Computed values

hybrid DFT (HSE06) run on LaMoP3 (Ama2, #40), at p = 4 GPa finished: calculated Eg = 0.00 eV
hybrid DFT (HSE06) run on AlTaO4 (Pnc2, #30) finished: calculated Eg = 5.27 eV
GW (G₀W₀@PBEsol) run on TiSiC2 (R3m), +2% biaxial strain in the (0001) plane finished: calculated Eg = 1.86 eV
hybrid DFT (HSE06) run on Mn2PI (Cm), -1% uniaxial strain along [100] finished: calculated Eg = 1.91 eV
DFT (PBEsol) run on MgNi2In (Fm-3m, #225), using the MgAg2In cell parameters finished: calculated Eg = 0.00 eV
hybrid DFT (HSE06) run on GeSb2S4 (R3m, #160) finished: calculated Eg = 0.39 eV
HSE06@PBE run on In2GaAlO6 (R3, #146), at p = 8 GPa finished: calculated Eg = 4.08 eV
DFT (PBE) run on Cs3RbClI3 (R-3m, #166), biaxially strained by +2% in the (10-10) plane finished: calculated Eg = 3.74 eV